Computed values

amorphous SiO2 with 4.1 OH per nm², bis(ethylcyclopentadienyl)ruthenium adsorbed on a full inhibitor layer of benzotriazole (bound by benzotriazole + OH* → C6H4N3* + H2O; 2.1 per nm²), 1.45 nm² cell | transition-state theory on r2SCAN+rVV10 (remark: not checked against measurements; one patch of a glass that a learned potential made; the slab has a lower form; with estimated vibrations) | activation energy of non-dissociative desorption at 250 °C (Arrhenius) 0.93 eV | log10(A<sub>des</sub> / s⁻¹) for molecular desorption at 250 °C 18.2 | log10 of the rate coefficient for molecular desorption in s⁻¹ at 150 °C 7.1 | log10 of the rate coefficient for molecular desorption in s⁻¹ at 250 °C 9.3 | log10 of the rate coefficient for molecular desorption in s⁻¹ at 350 °C 10.7